According to r²SCAN, tetragonal YScIn2N4 (yttrium scandium indium nitride) (space group P4mm) (-1% equibiaxial strain in (001)) has a theoretical minimum vertical band gap of 1.032 eV.
According to PET-OMAD-S (machine-learned potential), monoclinic LaInSe2 (lanthanum indium selenide) (space group P21/m) (remark: without LO-TO splitting) has a highest phonon wavenumber at q = 0 (without LO–TO splitting) of 177 cm-1.
At the r²SCAN level, Li2CaOSe (space group P4/mmm) shows a conduction-band effective mass of 0.41 m₀.
At the r²SCAN level, tetragonal FeCu4S4 (iron copper sulfide) (space group I-42m) (P = 1.5 GPa) (remark: without LO-TO splitting) shows a highest phonon wavenumber at q = 0 (without LO–TO splitting) of 381 cm-1.
According to LDA, monoclinic InGa3N3As (space group Cm) has a DOS within ~0.2 eV of E_F of 0.067 states/eV per atom.
At the r2SCAN+D3(BJ) level, monoclinic In2Sb2Te3Se3 (space group Pm) shows a maximum zone-centre vibrational frequency of the computational cell of 194.6 cm-1 and a formation energy referenced to the R3m phases of InSbTe3 and InSbSe3 of 16.98 meV/atom.
According to PET-MAD-S 1.6 (machine-learned potential), Ta2W5 (space group I4/mmm) has an average volume per atom of 16.5 A^3/atom.
According to HISS, orthorhombic Ti-Pd-In compound TiPdIn (space group Cmcm) (fixed HfPdIn cell) has a DOS within ~0.2 eV of E_F of 0.358 states/eV per atom, a spin polarisation of the electronic states near the Fermi level of -1.70 % and a largest single-site spin moment (m_max) of 1.227 μB.
According to GGA-PBEsol, rhombohedral zinc silicon nitride (space group R-3m) (under uniaxial strain of +1.5% in the [0001] direction, other dimensions fixed) has a theoretical band gap of 2.21 eV.
According to SevenNet-0 (machine-learned potential), trigonal AuNiSb2 (gold nickel antimonide) (space group P-3m1) has a softest optical mode frequency at q = 0 (negative if unstable) of 39.44 cm-1.
At the GGA-PBEsol level, trigonal BaSr2ZrAl2O9 (space group P-3m1) (+1% equibiaxial strain in (0001)) shows an average volume per atom of 12.3 A^3/atom.
According to HSE06, tetragonal Fr2MoOI5 (space group I4mm) ([110] axis strained uniaxially by -1.5%) (remark: not the ground state) has a largest single-site spin moment (m_max) of 0.473 μB, a ΔE vs. the undeformed cell of 0.237 meV/atom and a uniaxial stress (tension positive) of -0.115 GPa.